Computed values

PBEsol, with HSE06's band energies gives orthorhombic ZnGa₂GeN₄ (space group #31) (carriers: electrons) an electron mobility μe along the most favorable axis, from full electron–phonon matrix elements of 1300 cm² V⁻¹ s⁻¹, a weighted electron mobility μ(m*_DOS/me)^(3/2) of 120 cm² V⁻¹ s⁻¹, an electron transport relaxation time τe of 160 fs, a magnitude of the thermoelectric power α for electron doping of 10¹⁸ cm⁻³ within that model of 250 μV/K, a relative contribution of acoustic phonons to the resistivity for conduction electrons, to the nearest 5 per cent of 10 % and an electron density-of-states effective mass (HSE06) of 0.21 m0.
PBEsol, with HSE06's band energies gives trigonal Ag₂InGaO₄ (space group #164) (carriers: electrons) an electron mobility μe along the most favorable axis, from full electron–phonon matrix elements of 410 cm² V⁻¹ s⁻¹, a basal-plane electron mobility (tetragonal, trigonal or hexagonal crystal) of 260 cm² V⁻¹ s⁻¹, an electron mobility μn parallel to c (tetragonal, trigonal or hexagonal symmetry) of 410 cm² V⁻¹ s⁻¹, a weighted electron mobility μ(m*_DOS/me)^(3/2) of 62 cm² V⁻¹ s⁻¹, an electron transport relaxation time τe of 61 fs and a magnitude of the thermoelectric power α for electron doping of 10¹⁸ cm⁻³ within that model of 300 μV/K.
PBEsol, with HSE06's band energies gives wurtzite BeO (space group P63mc) (carriers: electrons) an electron mobility μe along the most favorable axis, from full electron–phonon matrix elements of 460 cm² V⁻¹ s⁻¹, a basal-plane electron mobility (tetragonal, trigonal or hexagonal crystal) of 460 cm² V⁻¹ s⁻¹, an electron mobility μn parallel to c (tetragonal, trigonal or hexagonal symmetry) of 450 cm² V⁻¹ s⁻¹, a weighted electron mobility μ(m*_DOS/me)^(3/2) of 200 cm² V⁻¹ s⁻¹, an electron transport relaxation time τe of 150 fs and a magnitude of the thermoelectric power α for electron doping of 10¹⁸ cm⁻³ within that model of 390 μV/K.
PBEsol, with HSE06's band energies gives monoclinic sodium tetrachloroindate (space group #13) (carriers: electrons) an electron mobility μe along the most favorable axis, from full electron–phonon matrix elements of 25 cm² V⁻¹ s⁻¹, a weighted electron mobility μ(m*_DOS/me)^(3/2) of 9 cm² V⁻¹ s⁻¹, an electron transport relaxation time τe of 7 fs, a magnitude of the thermoelectric power α for electron doping of 10¹⁸ cm⁻³ within that model of 380 μV/K, a relative contribution of acoustic phonons to the resistivity for conduction electrons, to the nearest 5 per cent of 0.00 % and an electron density-of-states effective mass (HSE06) of 0.52 m0.